Simulation summary

We ran r2SCAN+rVV10 on KTlAg2Se2 (P21/m) and found that its bulk modulus B is 41 GPa.
When K2PdO2 (Immm, #71) is calculated with DFT-PBE, the magnetic moment per atom is 0.00 μB/atom.
We ran DFT-r2SCAN on NaCu4Te2Se (R3m, #160) and found that its mean atomic volume is 20.9 Å³ per atom.
When K4SnSe4 (P-421c) is calculated with DFT-PBE, the mean atomic volume is 36.5 Å³ per atom.
When Y2Os2Rh3B4 (Fmmm, #69) is calculated with DFT-r2SCAN, the magnetic moment per atom is 0.00 μB/atom.
When LiTlSe (P6_3/mmc, #194) is calculated with r2SCAN+rVV10, the formation energy from the elements is -0.83 eV atom⁻¹.
We ran r2SCAN+rVV10 on SbI3 (Pnma, #62) and found that its D_calc is 5.01 g/cm3, its signed distance to the hull of all other phases (positive above) is 42 meV per atom and its cohesive energy is 2.11 eV atom⁻¹. Measurements on SbI3 (R-3) find a cohesive energy of 1.73 eV per atom (heats of formation). Measurements on SbI3 (rhombohedral, R-3) find a density of 4.92 g/cm³ (298 K).
When CsNa3TiS4 (P-43m, #215) is calculated with r2SCANh, the mean atomic volume is 33.7 Å³ per atom.